Simulation summary

| Crystal | Space group | System | Functional | Remark | Result |
|---|---|---|---|---|---|
| MgBeZn₂O₄ | I4̄2m | neutral Zn-site vacancy (V_Zn), 40-atom cell, from the pure elements | PBEsol | - | formation energy E_f 5.63 eV |
| TaReSi | P6̄2m | (101̄0) surface plane, 11.8 Å film | r2SCAN | - | work function φ 4.64 eV |
| CaZn₄Al₂ | I4/mmm | neutral Ca-site vacancy (V_Ca), 28-atom cell | AM05 | - | electronic density of states near the Fermi level (within about 0.4 eV) 0.343 states/eV per atom |
| YPd₂Ge₂ | I4/mmm | (100) surface plane, 4.2 Å film | optB88-vdW | doubtful | electronic density of states near the Fermi level (within about 0.2 eV) 0.633 states/eV per atom |
| Y₂PdGa | Fm3̄m | La at the Y position (La_Y), 1 in 16 | r2SCAN | - | substitution energy E_sub 0.39 eV |
| Cu4Si2Te5Se | P1 | - | PET-OMAD-S (machine-learned potential) | - | volume 24.6 Å^3/atom |
| CaMgS2 | - | (001) film, about 8 Å thick (on the ordered crystal's own axes), with Mn for the outermost Mg | HISS | - | computed bandgap energy 3.77 eV |
| Au₄In₂SnSb | I4/mmm | Pb at the Sn position (Pb_Sn), 1 in 4 | SOGGA | doubtful: it includes the strain energy of another functional's geometry | substitution energy E_sub 0.46 eV |
| TaV₃Mn₂Os₂ | I4mm | - | MACE-MPA-0 (machine-learned potential) | - | compression modulus 272 GPa |
| Mg₂OsRuO₈ | P2 | - | vdW-DF2 | - | magnetization M 0.15 μ_B/atom |
| LaNbMnGe₂ | I4̄m2 | (100) surface plane, 8.1 Å film | r2SCAN | doubtful | work function φ 3.81 eV |
| MgPd₆Ga₈ | - | (10-11) film, about 12 Å thick (on the ordered crystal's own axes) | HSE06 | - | work function φ 4.45 eV |
| CoPdSi | P4/nmm | (100) surface plane, 3.5 Å film | PBEsol+SOC | - | electronic density of states near the Fermi level (within about 0.2 eV) 1.191 states/eV per atom; largest single-site spin moment (m_max) 1.103 Bohr magnetons; maximum absolute site-resolved orbital moment m_orb 0.104 Bohr magnetons |
| Sc₄Ru₂NiGa | R3̄m | Y at the Sc position (Y_Sc) (next to 3 Ga, 1 Ni, 4 Ru and 6 Sc), 1 in 16 | r2SCAN | - | a 4.569 Å; c lattice constant 22.42 Å; ⟨d⟩ from the doped site to its 14 NNs 3.051 Å; relative change in mean atomic volume 1.412 % |
| Fr2RbLuF6 | Fm-3m | (110) surface, 6.8 Å film | HSE06 | - | ionisation energy 8.14 eV |
| HfCuZn | P31m | Mg at the Zn position (Mg_Zn), 1 in 9 | HSE06 | doubtful: it includes the strain energy of another functional's geometry | substitution energy E_sub 0.70 eV |